Computed values

At the PBEsol level, the band of the O-H stretch of weakly hydrogen-bonded OH bonded to Si (the higher in wavenumber of 2 such; 3 modes per cell) at the reacting site before the step O-HfCl3* + Me2NNH2 → O-HfCl2(NHNMe2)* + HCl (earlier: HfCl4 binds at O-H and loses Cl as HCl) on α-cristobalite SiO2(101) with 4.9 single silanols per nm² (1.6 nm² cell) (remark: such values missed their lab check in r2SCAN+rVV10) shows a mean harmonic wavenumber weighted by IR intensity of 3593 1/cm.